Q: What does DFT-HSE06 give for ordered CdS0.2Se0.2Te0.6 (R3m, rhombohedral) (R3m order with 7% unlike pairs) (remark: doubtful: it includes the strain energy of another functional's geometry)?
A: The energy difference ΔE with respect to the R3m arrangement having 14% dissimilar-atom pairs is 0.132 meV atom⁻¹.